Calculated properties

When CuAlGeTe4 (I-4) is calculated with HSE06+D3, the computed smallest direct gap is 1.49 eV, the computed E_gap with SO coupling is 0.45 eV, the mass density is 5.77 g cm⁻³ and the energy relative to competing phases is 7 meV atom⁻¹.